Calculated properties

We ran RPBE on r2SCAN geometries on vacancy-assisted cobalt migration in IrAl (Pm3̄m, cubic) (on Al's site, paired with a vacancy of Al) (remark: not checked against measurements; activation energies built on it missed their lab check) and found that its barrier to long-range 3D migration is 2.48 eV and its highest saddle-point energy for solute jumps, relative to the most stable solute–vacancy pair is 2.48 eV.
When diffusion of the pair of substitutional C and a vacancy on Si sites in bulk tetragonal WSi2 is calculated with PBEsol (remark: the same calculation in r2SCAN missed its lab check), the diffusion barrier is 1.92 eV.
We ran optB86b-vdW on r2SCAN geometries on rhodium interstitial migration in TiC (titanium monocarbide) (Fm3̄m, cubic) (remark: not checked against measurements) and found that its barrier to long-range 3D migration is 1.69 eV, its dissolution energy of Rh at the rate-limiting saddle point (reference: bulk rhodium) is 8.54 eV, its relative energy of the true interstitial configuration, referenced to the most stable configuration with the atom on a host site is 1.66 eV and its diffusion barrier between interstitial sites, excluding paths that rest on a host atom's site is 0.44 eV.
When Zn migration by the vacancy mechanism in TaN (P-6m2) (on N's site, paired with a vacancy of N) is calculated with PBEsol on r2SCAN geometries (remark: not checked against measurements; activation energies built on it missed their lab check), the in-plane migration barrier, (001) plane is 3.30 eV, the upper-bound activation energy for migration in three dimensions is 5.73 eV and the highest saddle-point energy for solute jumps, relative to the most stable solute–vacancy pair is 1.12 eV.
We ran r²SCAN on diffusion of the pair of substitutional Pd and a vacancy on Ni sites along the Σ3 (112)[1-10] symmetric tilt grain boundary in CsCl-type NiAl (remark: not checked against measurements; a lower path may exist) and found that its barrier height for diffusive migration along [11̄0] is 2.54 eV.
We ran RPBE on r2SCAN geometries on Zn migration by the interstitial mechanism in Ti2N (P42/mnm) (remark: not checked against measurements) and found that its energy barrier for migration parallel to [001] is 0.10 eV, its barrier to long-range 3D migration is 2.35 eV and its dissolution energy of Zn at the rate-limiting saddle point (reference: bulk zinc) is 4.02 eV.
When Cu migration by the vacancy mechanism in PtAl2 (Fm-3m) (on Al's site, paired with a vacancy of Al) is calculated with r²SCAN (remark: not checked against measurements; activation energies built on it missed their lab check), the barrier to long-range 3D migration is 0.94 eV and the highest saddle-point energy for solute jumps, relative to the most stable solute–vacancy pair is 0.68 eV.
We ran r²SCAN on iron interstitial migration in CoSi₂ (cobalt disilicide) (Fm3̄m, cubic) (remark: not checked against measurements) and found that its barrier to long-range 3D migration is 2.80 eV and its dissolution energy of Fe at the rate-limiting saddle point (reference: bulk iron) is 2.50 eV.
When diffusion of the interstitial O along the coincidence interface of tetragonal MoSi2(110) with Ti-terminated TiN(111) (matched at 4:9 surface cells, rotated by 0.1°, TiN strained by 0.9% and 0.6%) is calculated with r²SCAN (remark: this method missed its lab check; an idealized interface), the barrier height for diffusive migration along [1̄11] is 1.72 eV, the migration barrier in the plane, perpendicular to [1̄11] is 1.72 eV, the minimum migration barrier over directions, relative to the bulk value is 0.86 eV and the migration barrier in the easiest direction minus the bulk's, plus the segregation energy is -3.01 eV.
When vacancy-assisted molybdenum migration in Ta₂AlC (P6₃/mmc, hexagonal) (on Al's site, paired with a vacancy of Al) is calculated with r²SCAN (remark: not checked against measurements; activation energies built on it missed their lab check), the in-plane migration barrier, (001) plane is 1.38 eV and the highest saddle-point energy for solute jumps, relative to the most stable solute–vacancy pair is 1.38 eV.
When vacancy-assisted zinc migration in Ni₂Al₃ (P3̄m1, trigonal) (on Al's site, paired with a vacancy of Al) is calculated with r²SCAN (remark: not checked against measurements; an upper bound; activation energies built on it missed their lab check), the in-plane migration barrier, (001) plane is 0.78 eV, the upper-bound activation energy for migration in three dimensions is 1.10 eV and the highest saddle-point energy for solute jumps, relative to the most stable solute–vacancy pair is 0.63 eV.
We ran RPBE on diffusion of the interstitial B along the Σ5 (310)[001] symmetric tilt grain boundary in CsCl-type RuAl (remark: not checked against measurements) and found that its barrier height for diffusive migration along [001] is 0.28 eV, its barrier height for diffusive migration along [13̄0] is 2.26 eV, its minimum migration barrier over directions, relative to the bulk value is -1.02 eV and its migration barrier in the easiest direction minus the bulk's, plus the segregation energy is -2.29 eV.
When diffusion of the O self-interstitial along the (210) twin boundary in monoclinic HfO2 (charge -2) is calculated with PBEsol (remark: the same calculation in r2SCAN missed its lab check; no finite-size charge correction; the two grains differ in potential), the barrier height for diffusive migration along [001] is 1.18 eV, the migration barrier in the plane, perpendicular to [001] is 1.85 eV and the minimum migration barrier over directions, relative to the bulk value is 0.96 eV.
When vacancy-assisted beryllium migration in NiSi (nickel monosilicide) (Pnma, orthorhombic) (on Si's site, paired with a vacancy of Si, axes b < a < c) is calculated with RPBE on r2SCAN geometries (remark: not checked against measurements; activation energies built on it missed their lab check), the energy barrier for migration parallel to [010] is 0.82 eV, the upper-bound activation energy for migration in three dimensions is 1.37 eV and the highest saddle-point energy for solute jumps, relative to the most stable solute–vacancy pair is 0.82 eV.
We ran RPBE on r2SCAN geometries on V migration by the interstitial mechanism in ZrB2 (P6/mmm) (remark: not checked against measurements) and found that its in-plane migration barrier, (001) plane is 1.10 eV and its barrier to long-range 3D migration is 1.22 eV.
When calcium interstitial migration in rutile germanium oxide (P4₂/mnm, tetragonal) (path: the lowest for long-range travel along one line, charge +2) is calculated with HSE06 (remark: not checked against measurements), the activation energy for migration is 0.40 eV.
When chromium interstitial migration in NbB₂ (niobium diboride) (P6/mmm, hexagonal) is calculated with PBEsol on r2SCAN geometries (remark: not checked against measurements), the in-plane migration barrier, (001) plane is 1.36 eV, the barrier to long-range 3D migration is 2.44 eV, the dissolution energy of Cr at the rate-limiting saddle point (reference: bulk chromium) is 8.52 eV, the relative energy of the true interstitial configuration, referenced to the most stable configuration with the atom on a host site is 1.29 eV and the diffusion barrier between interstitial sites, excluding paths that rest on a host atom's site is 0.08 eV.
When Pd migration by the interstitial mechanism in rutile SnO2 (P42/mnm) (path: the lowest for long-range travel along one line, charge +2) is calculated with r²SCAN (remark: not checked against measurements), the activation energy for migration is 0.88 eV, the volume of migration, defined as +∂Em/∂p is -0.1 Å3, the strain derivative of the migration barrier for biaxial strain in the (001) plane (tensile positive) is -24 meV/% and the dE_m/dε (uniaxial stress ∥ [100], tensile ε > 0) is -5 meV/%.
When Co migration by the vacancy mechanism in NbSi2 (P6222) (on Nb's site, paired with a vacancy of Nb) is calculated with RPBE on r2SCAN geometries (remark: not checked against measurements; an upper bound; activation energies built on it missed their lab check), the energy barrier for migration parallel to [001] is 4.45 eV, the upper-bound activation energy for migration in three dimensions is 4.59 eV and the highest saddle-point energy for solute jumps, relative to the most stable solute–vacancy pair is 3.15 eV.
When platinum interstitial migration in A-lanthanum(III) oxide (path: the lowest for long-range travel within one plane, charge +2) is calculated with r²SCAN (remark: not checked against measurements), the activation energy for migration is 1.89 eV.
We ran r²SCAN on vacancy-assisted indium migration in Ti₅Si₃ (pentatitanium trisilicide) (P6₃/mcm, hexagonal) (on Ti's site, paired with a vacancy of Ti) (remark: not checked against measurements; an upper bound; activation energies built on it missed their lab check) and found that its energy barrier for migration parallel to [001] is 2.76 eV, its upper-bound activation energy for migration in three dimensions is 3.75 eV and its highest saddle-point energy for solute jumps, relative to the most stable solute–vacancy pair is 1.03 eV.
We ran PBEsol on diffusion of the interstitial C along the Σ5 (210)[001] symmetric tilt grain boundary in fluorite NiSi2 (remark: not checked against measurements) and found that its barrier height for diffusive migration along [001] is 2.00 eV, its barrier height for diffusive migration along [12̄0] is 2.00 eV, its minimum migration barrier over directions, relative to the bulk value is 1.51 eV and its migration barrier in the easiest direction minus the bulk's, plus the segregation energy is -1.08 eV.
We ran optB86b-vdW on r2SCAN geometries on vacancy-assisted osmium migration in IrSi (iridium monosilicide) (Pnma, orthorhombic) (on Ir's site, paired with a vacancy of Ir, axes b < a < c) (remark: not checked against measurements; an upper bound; activation energies built on it missed their lab check) and found that its energy barrier for migration parallel to [010] is 2.82 eV, its upper-bound activation energy for migration in three dimensions is 2.88 eV and its highest saddle-point energy for solute jumps, relative to the most stable solute–vacancy pair is 2.82 eV.
We ran r²SCAN on germanium interstitial migration in Pd₂Si (dipalladium silicide) (P6̄2m, hexagonal) (remark: not checked against measurements) and found that its energy barrier for migration parallel to [001] is 3.17 eV, its upper-bound activation energy for migration in three dimensions is 3.71 eV and its dissolution energy of Ge at the rate-limiting saddle point (reference: bulk germanium) is 3.54 eV.